Calculated properties

bare ruthenium(0001), inhibitor layer of 1-octanethiol (bound by OctSH → C8H17S* + ½ H2), 1.57 nm² surface unit cell by optB88-vdW//r2SCAN+rVV10 (remark: r2SCAN+rVV10 missed its lab check on layers' densities and losses) → differential adsorption reaction energy per molecule, 3.8 → 4.4 molecules/nm² (negative = exothermic) -2.83 eV, differential adsorption reaction energy per molecule, 4.4 → 5.1 molecules/nm² (negative = exothermic) -2.24 eV, differential adsorption reaction energy per molecule, 5.1 → 5.7 molecules/nm² (negative = exothermic) -2.58 eV, differential adsorption reaction energy per molecule, 5.7 → 6.3 molecules/nm² (negative = exothermic) 0.66 eV